crystal & system & method & remark & isotropic hyperfine parameter a for ²⁷Al [MHz] & ²⁷Al anisotropic hyperfine constant b (A∥ = a + 2b) [MHz] \\
\hline
w-AlN & Na-on-Al substitution (Na_Al), charge 0, spin 1, about Cs symmetry, nucleus: Al with 4 N at 1.87 to 1.89 Å, 1.89 Å from the atom with the most spin, mean of 2 alike & r2SCAN on HSE06 geometries & the isotropic part lacks core polarization & -13.4 & 0.35 \\